According to DD-r2SCAN, Oᵢ-Hᵢ in beta-silicon nitride (N↑ − N↓ equivalent to 1 μB at q = 0 and 0 μB at q = -1, higher-lying local minimum at q = -1) (remark: one charge is never the lowest (negative U); such values missed their lab check) has a vertical emission energy for radiative capture of an electron by the defect in charge state 0 of 3.42 eV, a vertical photoionization energy for electron emission from charge state -1 of 6.38 eV, an E_em^vert (h⁺ capture, initial q = -1) of 0.57 eV and a vertical optical ionization energy, hole to the valence band, initial charge state 0 of 3.53 eV.
At the HSE level, the point defect V_O in hexagonal lanthanum oxide (6-fold La-coordinated O site, mean distance 2.73 Å, total magnetic moment 1 μB for q = +1 and 0 μB for q = 0) (remark: such energies were too low in their lab check) shows a vertical emission energy for radiative capture of an electron by the defect in charge state +1 of 0.47 eV and a vertical photoionization energy for electron emission from charge state 0 of 1.76 eV.
At the HSE level, the point defect C_O in β-gallium oxide (3-fold Ga-coordinated O site, mean distance 1.91 Å, total magnetic moment 1 μB for q = +3 and 0 μB for q = +2, metastable configuration for q = +3) (remark: it has rearranged away from the named sites; one charge is never the lowest (negative U); such energies were too low in their lab check) shows a vertical emission energy for radiative capture of an electron by the defect in charge state +3 of 1.10 eV and a vertical photoionization energy for electron emission from charge state +2 of 3.88 eV.
According to HISS, the point defect C_O in α-quartz silica (N↑ − N↓ equivalent to 1 μB at q = +1 and 2 μB at q = 0, higher-lying local minimum at q = +1) (remark: one charge is never the lowest (negative U); such values missed their lab check) has a vertical emission energy for radiative capture of an electron by the defect in charge state +1 of 5.66 eV, a vertical photoionization energy for electron emission from charge state 0 of 8.22 eV, an E_em^vert (h⁺ capture, initial q = 0) of 0.75 eV and a vertical optical ionization energy, hole to the valence band, initial charge state +1 of 3.32 eV.
According to HISS, N on Al's site in wurtzite AlN (P63mc) (net spin 1 μB at charge +1 and 0 μB at charge 0) (remark: such values missed their lab check) has a vertical emission energy for radiative capture of an electron by the defect in charge state +1 of 2.92 eV, a vertical photoionization energy for electron emission from charge state 0 of 5.61 eV, an E_em^vert (h⁺ capture, initial q = 0) of 1.00 eV and a vertical optical ionization energy, hole to the valence band, initial charge state +1 of 3.70 eV.
According to HSE, the point defect S_O in monoclinic zirconia (P2₁/c) (3-fold Zr-coordinated O site, mean distance 2.09 Å, total magnetic moment 1 μB for q = +3 and 0 μB for q = +2, metastable configuration for q = +2) (remark: it has rearranged away from the named sites; one charge is never the lowest (negative U); such energies were too low in their lab check) has a vertical emission energy for radiative capture of an electron by the defect in charge state +3 of 3.11 eV and a vertical photoionization energy for electron emission from charge state +2 of 5.21 eV.
According to DD-r2SCAN, Be on C's site in 4H-SiC (P63mc) (on the quasi-cubic site of C, net spin 2 μB at charge 0 and 1 μB at charge -1) (remark: the same atoms are lower as another defect; the spin is unsure; such values missed their lab check) has a vertical emission energy for radiative capture of an electron by the defect in charge state 0 of 1.24 eV, a vertical photoionization energy for electron emission from charge state -1 of 2.14 eV, an E_em^vert (h⁺ capture, initial q = -1) of 1.37 eV and a vertical optical ionization energy, hole to the valence band, initial charge state 0 of 2.26 eV.
According to HSE, the point defect Co_Hf in HZO (Pc) (M_tot = 4 μ_B at q = -1, M_tot = 3 μ_B at q = -2) (remark: the host also self-traps holes; such energies were too low in their lab check) has an E_em^vert (h⁺ capture, initial q = -2) of 0.99 eV and a vertical optical ionization energy, hole to the valence band, initial charge state -1 of 3.14 eV.